Computed values

Mo(C₆H₆)₂ on Si-terminated tetragonal MoSi₂(112) with 6.1 preadsorbed Cl atoms per nm², 1.65 nm² cell by rev-vdW-DF2 (remark: the surface itself rearranges; includes a transfer of charge that depends on the cell, and is probably overstated; the search may have missed a lower arrangement of the layer; may include a further rebuilding of the surface) -> sum of net atomic Bader charges over the adsorbate 0.63 e, adsorption-induced work function change -1.78 eV, highest unscaled harmonic adsorbate frequency ω_max 3116 cm⁻¹
a-In–Ga–Zn–O with cation ratio In:Ga:Zn = 1:4:1, O atom (bonded to 2 Ga and 1 Zn; 3.54 Å from the defect) at interstitial H (charge -1; as H on metal; nearest metals Ga at 1.7 Å, Zn at 1.9 Å, Ga at 2.5 Å, Ga at 2.6 Å and Ga at 3.2 Å) by DFT (r2SCAN) (remark: not checked against measurements; a learned potential made the glass; usually not the lowest form at this charge; without the cell's charged background, about 0.2 eV higher per unit of positive charge; with the core hole its sign may differ) -> O 1s BE shift (initial state only) vs. mean O BE of the defect-free film -0.14 eV, initial-state ΔBE(O 1s) vs. the same atom without the defect -0.09 eV
Si at a Ru site of the [1̄11] Σ7 (321) symmetric tilt grain boundary in RuAl with the CsCl structure, substituting for Ru 2.2 Å from the boundary plane, one solute atom per 1.00 nm² by DFT (r2SCAN) (remark: not checked against measurements) -> bulk-to-segregation-site energy difference for the solute, substitutional in bulk RuAl as reference (negative = exothermic segregation) -0.60 eV
β-Si3N4(0001) with 6.0 NH2 and 6.0 NH per nm², Si atom (in Cl5H5HfN3Si2; bonded to 2 N, 2 Cl and Si) of the adsorbed product of the step Hf-N-H* + Si2Cl6 → Hf-N-Si(SiCl3)Cl2* + HCl (earlier: HfCl4 binds at N-H and loses Cl as HCl, then NH3 replaces the grafted group's Cl with NH2, releasing HCl (three times); SiCl3 = trichlorosilyl), coverage 0.67 per nm² by HSE06 ΔSCF on r2SCAN+rVV10 geometries (remark: not checked against measurements; the product may have lower forms) -> Si 2p3/2 XPS chemical shift referenced to the Si atom bonded to Si and 3 Cl in the free Si₂Cl₆ molecule -4.28 eV
Ru(CO)₄ on O-precovered Ru(0001) (5.0 O/nm²), 1.59 nm² cell by rev-vdW-DF2 (remark: this method missed its lab check on clean surfaces; a ligand is bound by another atom than usual; an adsorbed state may be short-lived; it may split as it lands; the clean surface's cell may differ in width) -> coverage-induced change in adsorption energy from the clean surface (positive if weaker) 0.69 eV
HfS₂:Br (space group P-3m1) with Br substituting 1.04% of S, [Br_S] = 3.1×10²⁰ cm⁻³, bulk layered crystal, periodic array of neutral dopants, at the undoped r2SCAN+rVV10 lattice, no spin-orbit coupling by LAK on r2SCAN+rVV10 geometries (remark: the same calculation in HSE06 missed its lab check) -> calculated doping-induced band gap change between the host-like band edges -0.002 eV
Cl on O's site in amorphous In-Ga-Zn oxide (In:Ga:Zn = 10:1:1) by DD-PBE0 (remark: a learned potential made the glass; not checked against measurements; the sites that gave a value needn't be typical; some of the neutral vacancies are shallow in r2SCAN, and may ionise in a larger cell) -> standard deviation over sites of the Fermi level, counted upwards from the conduction band minimum, at which the ion takes two electrons and parts into a neutral O vacancy and a distant ion (charge +1) 0.69 eV
monoclinic HfO2 in P21/c, N on O's site next to Sn on Hf's site, charge 0, spin 1/2, on the O site with 3 Hf at a mean 2.08 Å, about C1 symmetry, nucleus: N with 1 Sn at 2.06 Å and 2 Hf at 2.16 to 2.19 Å, part of the defect and with the most spin by hybrid DFT (HSE06) (remark: this charge is never the stable one) -> nitrogen-14 hyperfine interaction tensor eigenvalue closest to zero -15.8 MHz, principal component of A(¹⁴N) with the second-largest magnitude -16.7 MHz, ¹⁴N HFC tensor principal value of greatest magnitude 99.2 MHz, core spin-polarisation contribution to the ¹⁴N Fermi contact term -39.1 MHz
aluminum-substituted ZrO₂ in the polar oIII phase (Pca2_1, 12.5 cat.% dopant aggregated on neighboring cation sites, compensated by V_O on 3.12% of the O sublattice), stress-free, Zr28Al4O62 cell, single domain, axis 1 the long one and 3 along the polarization as counted from fluorite by hybrid DFT (HSE06) (remark: not checked against measurements) -> piezoelectric constant e33 -1.88 C/m², piezoelectric constant e31 -1.45 C/m², piezoelectric constant e32 -1.98 C/m², piezoelectric constant e15 -0.11 C/m², piezoelectric constant e24 0.54 C/m²
elementary step Ta(CH₃)₃Cl₂* → Ta(CH₃)₂Cl₂* + CH₃* over the Si termination of TaSi₂(101̄2) in the presence of preadsorbed chlorine (7.9 atoms/nm²), 1.53 nm² cell by optB88-vdW//rev-vdW-DF2 (remark: the same calculation in rev-vdW-DF2 missed its lab check on clean surfaces' barriers; the surface itself rearranges; the layer rearranges into a lower form than its reference; counts from the reactant's rearranged layer; the top may be too high, as its layer is in a higher form than the reactant's; may include a further rebuilding of the surface; DFT didn't follow the whole path) -> barrier height from the adsorbed reactant to the transition state 0.90 eV
hydrogen-passivated Ge(100)-2×1 surface with one hydrogen atom on each dimer atom, etch step Br2(g) → Br (on a further H) + Br (on the site's own Ge and its neighbour Ge), with the surface's Ge-Ge (the named bond) and Ge-H parted, which frees HBr (the first reaction of Br2 near the Ge-Ge dimer bond of (*Ge)2(*GeH)GeBr), 1.28 nm² cell by transition-state theory on HSE06-D3(BJ)//r2SCAN+rVV10 (remark: r2SCAN+rVV10 missed its lab check on barriers; another bond may react more easily) -> log base 10 of the number of barrier crossings per second per open site from the gas at 25 °C and 1 Torr 1.9, log base 10 of the number of barrier crossings per second per open site from the gas at 250 °C and 1 Torr 2.1, log base 10 of the number of barrier crossings per second per open site from the gas at 600 °C and 1 Torr 2.3, log10 k (k in s⁻¹, reaction from the adsorbed state, 25 °C) 5.1, log10 k (k in s⁻¹, reaction from the adsorbed state, 250 °C) 8.3, log10 k (k in s⁻¹, reaction from the adsorbed state, 600 °C) 9.9
wurtzite GaN in P6₃mc, hexagonal, Al-on-Ga substitution adjacent to a B-on-Ga substitution, charge +1, spin 1/2, about Cs symmetry, nucleus: Ga with 4 N at 1.93 to 2.05 Å, 5.23 Å from the atom with the most spin, mean of 2 alike by PBEsol on HSE06 geometries (remark: the isotropic part lacks core polarization) -> ⁶⁹Ga isotropic hyperfine coupling -10.2 MHz, anisotropic part (A∥ − a_iso)/2 of the ⁶⁹Ga hyperfine interaction 1.00 MHz
SiHCl₃* → SiHCl₂* + Cl* on the Si-terminated tetragonal WSi₂(112) surface with 9.6 CO/nm² preadsorbed, 1.24 nm² cell by rev-vdW-DF2 (remark: this method missed its lab check on clean surfaces' barriers; the layer has a lower arrangement that the search missed; the surface itself rearranges; counts from the reactant's rearranged layer; the top may be too high, as its layer is in a higher form than the reactant's; the search may have missed a lower arrangement of the layer; may include a further rebuilding of the surface; the layer is metastable; it binds differently on the clean surface) -> ΔΔE_TS (covered − clean, each vs. gas phase) 0.65 eV
the gas-phase dissociative ionization e⁻ + Ni(allyl)(hfac) → Ni(hfac) + allyl⁺ + 2 e⁻, hfac: hexafluoroacetylacetonato by ωB97M-V//ωB97X-D3(BJ) (remark: not checked against measurements) -> thermochemical threshold E_th(0 K) 10.44 eV
4H-SiC(0001) slab whose top Si atoms each carry one OH, ordered monolayer of the aminosilane C15H33NSi (O-H* + R-SiMe2(NMe2) → O-SiMe2R* + HNMe2, R = undec-10-enyl), 2.04 molecules per nm², 1 per cell by rev-vdW-DF2 (remark: not checked against measurements; on the hexagonally stacked one of this polytype's two terraces; the reference surface relaxed to a lower form) -> ΔE_rxn per molecule (vs uncoated surface + gas, negative if favourable) -0.88 eV, ΔE_rxn per unit area (vs uncoated surface + gas, negative if exothermic) -1.8 eV/nm²
the reaction Mo(acac)3* → Mo(CH3C(O)CC(CH3)O)(acac)2* + H* on Mo(110) precovered with 11.4 Si per nm², 1.75 nm² cell, acac: acetylacetonate by rev-vdW-DF2 (remark: this method missed its lab check on clean surfaces' barriers; the clean surface was searched harder than the layer; it binds differently on the clean surface) -> ΔΔE_TS (covered − clean, each vs. gas phase) 5.30 eV